Computed values

[r²SCAN] ScGaAl6N8 (space group Pm), neutral Ga-on-Al antisite (site 2 of 6), 32-atom cell, from the pure elements: formation energy = 1.93 eV
[MACE-MPA-0 (machine-learned potential)] Hf2TaSe6, neutral missing selenium atom in a sheet, relative to the pure elements, supercell of 36 atoms: formation energy = 2.74 eV
[PBEsol] WMo3S4Te4 (space group Cm), neutral S vacancy (site 2 of 4), 24-atom cell, from the pure elements (remark: doubtful: it includes the strain energy of another functional's geometry): formation energy = 3.55 eV
[r²SCAN] monoclinic Na2ScCrO4 (space group P2/m), neutral missing oxygen atom (6-fold site), relative to the pure elements, supercell of 32 atoms: formation energy = 6.42 eV
[PBEsol] rhombohedral SrCaY4S8 (space group R3m), neutral missing yttrium atom (4-fold site), relative to the pure elements, supercell of 28 atoms (remark: doubtful: the cells may differ in a second way, such as a distortion that only some of them made, so their differences needn't come from the stated change): formation energy = 7.16 eV
[r2SCAN+SOC] tetragonal InAl8 (space group I4/mmm), neutral antisite indium on the aluminum sublattice (next to 10 Al and 2 In), in the aluminum-rich limit, using a cell of 27 atoms: formation energy = -0.08 eV
[PBEsol] tetragonal Hf2ZrAgN (space group P4/mmm), neutral missing silver atom, relative to the pure elements, supercell of 30 atoms: formation energy = 2.83 eV
[r²SCAN] orthorhombic Sc3TiN4 (space group Cmmm), neutral missing nitrogen atom (next to 4 Sc and 2 Ti), relative to the pure elements, supercell of 32 atoms: formation energy = 4.03 eV